First-principles data

HSE06 ΔSCF on r2SCAN geometries run on amorphous indium zinc oxide with an atomic In:Zn ratio of 1:3, In atom (neighbours O at 2.08, 2.15, 2.24 and 2.31 Å; H at 1.76 Å; nearest metal Zn at 2.95 Å; 1.76 Å from the defect) at interstitial H (charge -1; as H on metal; nearest metals In at 1.8 Å, Zn at 2.5 Å, Zn at 2.6 Å, Zn at 2.7 Å and Zn at 3.2 Å) (remark: not checked against measurements; a learned potential made the glass; usually not the lowest form at this charge; without the cell's charged background, about 0.2 eV higher per unit of positive charge) finished: core-level In 3d binding-energy shift (relative to its element's mean in the defect-free film) = -0.31 eV
HSE06 ΔSCF on r2SCAN geometries run on amorphous In-Ga-Zn oxide (In:Ga:Zn = 3:2:1), metal with a share of the trapped electrons at an O vacancy holding one H (charge -1; with two electrons trapped on metals) (remark: not checked against measurements; a learned potential made the glass; without the cell's charged background, about 0.2 eV higher per unit of positive charge; most sites may ionize in a larger cell; some sites include a lasting rearrangement of the glass; most sites are probably less stable than at charge +1) finished: core-level In 3d binding-energy shift (relative to its element's mean in the defect-free film, lowest of 39 sites where that is In) = -1.13 eV, core-level In 3d binding-energy shift (relative to its element's mean in the defect-free film, highest of 39 sites where that is In) = -0.02 eV, core-level In 3d binding-energy shift (relative to its element's mean in the defect-free film, mean over the 10 sites where it's bonded to 3 O) = -0.51 eV, core-level In 3d binding-energy shift (relative to its element's mean in the defect-free film, mean over the 14 sites where it's bonded to 4 O) = -0.49 eV, core-level In 3d binding-energy shift (relative to its element's mean in the defect-free film, mean over the 3 sites where it's bonded to 4 O and 1 H) = -0.40 eV, core-level In 3d binding-energy shift (relative to its element's mean in the defect-free film, mean over the 10 sites where it's bonded to 5 O) = -0.55 eV
HSE06 ΔSCF on r2SCAN geometries run on non-crystalline In–Ga–Zn oxide with [In]:[Ga]:[Zn] = 4:1:1, In atom (with a share of the trapped electrons; neighbours O at 2.13, 2.23, 2.25 and 2.53 Å; nearest metal In at 2.96 Å; 1.79 Å from the defect) at an O vacancy (charge 0; the missing O was bonded to 4 In; nearest metals In at 1.8 Å, In at 2.1 Å, In at 2.2 Å, In at 2.8 Å and In at 3.5 Å) (remark: not checked against measurements; a learned potential made the glass; includes a lasting rearrangement of the glass) finished: core-level In 3d binding-energy shift (relative to its element's mean in the defect-free film) = -0.32 eV
LAK ΔSCF on r2SCAN geometries run on amorphous In-Ga-Zn oxide (In:Ga:Zn = 5:1:3), In atom (with a share of the trapped electrons; neighbours O at 2.14, 2.19, 2.24 and 2.25 Å; nearest metal In at 2.91 Å; 2.26 Å from the defect) at an O vacancy holding one H (charge -1; as H on metal; the missing O was bonded to 2 In and 2 Zn; nearest metals Zn at 1.7 Å, Zn at 2.0 Å, In at 2.3 Å, In at 2.4 Å and Ga at 3.5 Å) (remark: not checked against measurements; a learned potential made the glass; it may ionize in a larger cell; metals trap two of the electrons, and in HSE06 such forms are almost never as stable as charge +1; without the cell's charged background, about 0.2 eV higher per unit of positive charge) finished: core-level In 3d binding-energy shift (relative to its element's mean in the defect-free film) = -0.18 eV
r2SCAN ΔSCF run on amorphous indium gallium oxide with an atomic In:Ga ratio of 2:1, In atom (neighbours O at 2.09, 2.11, 2.15, 2.16, 2.24 and 2.34 Å; nearest metal Ga at 3.10 Å), defect-free, quenched sample 5 (remark: not checked against measurements; a learned potential made the glass) finished: core-level In 3d binding-energy shift (relative to its element's mean in the defect-free film) = -0.30 eV
r2SCAN ΔSCF run on low-density amorphous InGaZnO4 (4.75 g/cm³), In atom (with a share of the trapped electrons; neighbours O at 2.11, 2.13 and 2.13 Å; nearest metal Ga at 2.63 Å; 1.46 Å from the defect) at an O vacancy (charge 0; the missing O was bonded to 2 In and 1 Ga; nearest metals In at 1.5 Å, Ga at 1.7 Å, Zn at 2.5 Å, In at 2.7 Å and Ga at 3.0 Å) (remark: not checked against measurements; a learned potential made the glass; includes a lasting rearrangement of the glass) finished: core-level In 3d binding-energy shift (relative to its element's mean in the defect-free film) = -0.05 eV
HSE06 ΔSCF on r2SCAN geometries run on amorphous indium zinc oxide with an atomic In:Zn ratio of 1:2, In atom (neighbours O at 2.07, 2.16, 2.18, 2.21, 2.44 and 2.47 Å; nearest metal Zn at 3.05 Å), defect-free, quenched sample 3 (remark: not checked against measurements; a learned potential made the glass) finished: core-level In 3d binding-energy shift (relative to its element's mean in the defect-free film) = 0.08 eV